tetragonal Ti2SnSiO8 (I-4m2) / r2SCAN meta-GGA / highest zone-centre vibration of the computed cell: 931.6 cm⁻¹
orthorhombic NbW(100) slab (Cmmm), 11.2 Å film / GGA-PBEsol / work function: 4.00 eV
rhombohedral BiSb3Se2Te4 (R3m) / PBE+D3(BJ) / lattice constant a: 4.218 Å / lattice constant c: 58.67 Å
trigonal Ge2SiC(11-20) slab (P3m1), 3.5 Å film / DFT-LDA / work function: 4.44 eV
YNi2B2C (I4/mmm) / GGA-PBE / density of states within about 0.2 eV of the Fermi level: 0.474 states/eV per atom
monoclinic HfTi2MoN2 (C2) / PET-OMAD-S (machine-learned potential) / volume: 12.8 Å³/atom
wurtzite AlP (P6_3mc) / DFT-LDA / theoretical smallest direct gap: 2.264 eV; vs experiment: AlP (zincblende, F-43m): smallest direct gap = 3.62 eV (298 K)
monoclinic CoAl7 (P2/m) / GGA-PBEsol / bulk modulus: 100 GPa
SiO2, film with its surfaces parallel to the (001) planes, about 9 Å thick, with S for the outermost O / HSE06@PBE / theoretical smallest direct gap: 4.260 eV
trigonal Co2NiSi6 (P-3m1), substitutional Fe on the Co site (Fe_Co), 1 in 8 / DFT-LDA (remark: doubtful) / substitution energy: 0.46 eV
hexagonal NaHg2(10-10) slab (P6/mmm), 9.0 Å film / DFT-LDA / density of states within about 0.2 eV of the Fermi level: 0.353 states/eV per atom
rhombohedral ScAlIn2O6 (R3), substitutional Zn on the Al site (Zn_Al), 1 in 4 / r2SCAN meta-GGA / substitution energy: 6.11 eV
TiMoN2 (P-3m1), (10-10) surface, 9.9 Å film / GGA-PBE / work function: 4.18 eV
rhombohedral B8N4As3P (R3m) / SevenNet-0 (machine-learned potential) (remark: doubtful: it relaxed to a cell whose proportions differ from the given one's by over 8%) / volume: 9.2 Å³/atom
rhombohedral GaS (R-3m), neutral native S interstitial (S_i), under +2.4% of biaxial strain in the (0001) plane, 52-atom cell / PBE+D3(BJ) / largest shift of a host atom: 1.034 Å
orthorhombic AuCuSn8(010) slab (C222), 5.8 Å film / GGA-PBEsol / work function: 3.81 eV
cubic Ge4TeS3 (Pm-3m) / PET-MAD-S 1.6 (machine-learned potential) / elastic Debye temperature: 310.1 K
trigonal Ag2CdTiO4 (P-3m1), substitutional Ga on the Ti site (Ga_Ti), 1 in 4 / GGA-PBE (remark: doubtful: it includes the strain energy of another functional's geometry) / substitution energy: 2.85 eV
InSb(110) slab, 9.1 Å film / DFT-LDA / surface energy: 0.52 J/m2
Sn4SSe2Te (Pm), sheet, 2 layers / DFT-LDA / ionization energy: 4.36 eV
rhombohedral InScO3 (R32) / PW91 / energy of formation: -2.68 eV/atom
hexagonal Cu3Sn (P6_3/mmc), substitutional Al on the Sn site (Al_Sn), 1 in 6 / GGA-PBE / lattice constant a: 5.540 Å / lattice constant c: 4.309 Å / mean distance from the doped site to its 12 nearest neighbours: 2.665 Å / change in volume per atom: -2.192 %
tetragonal WGe2 (I4/mmm), substitutional Al on the Ge site (Al_Ge), 1 in 18 / GGA-PBEsol / substitution energy: -0.47 eV
orthorhombic PdSn4(001) slab (Ccce), 13.1 Å film / PET-OMat-S (machine-learned potential) / surface energy: 0.56 J/m2
CdI2-type SnSe2, free-standing 2D crystal, 4 layers / HSE06@PBE / ionization energy: 6.29 eV
trigonal Hf2ZrS3Se3 (P3m1), neutral antisite Zr on the Hf sublattice (Zr_Hf) (site 1 of 2), 36-atom cell, from the pure elements / r2SCAN+D3(BJ) / defect formation energy: 0.02 eV
orthorhombic TiNiGeSi(100) slab (Pmn2_1), 7.6 Å film / DFT-LDA (remark: doubtful: it includes the strain energy of another functional's geometry) / surface energy: 1.54 J/m2
Al2NP (P3m1), Ga substituting for Al (3-fold site), 1 in 18 / DFT-LDA / theoretical widest gap near the Fermi level: 0.235 eV / theoretical gap between filled and empty levels: 0.000 eV
orthorhombic Y2Al2GeSi (Amm2) / GGA-PBEsol / volume: 19.5 Å³/atom
monoclinic GeCSi6 (Cm) / PET-MAD-S 1.6 (machine-learned potential) (remark: doubtful: the cell and its end members may not have kept one structure) / energy of mixing from GeSi3 and CSi3 in the C2/m structure: -129.9 meV/atom
orthorhombic Al2PAs(110) slab (Pmn2_1), 13.6 Å film / HSE06@PBE / ionization energy: 5.90 eV
wolframite-type ScTaO4(010) slab, 17.0 Å film / r2SCAN meta-GGA / electron affinity: 2.74 eV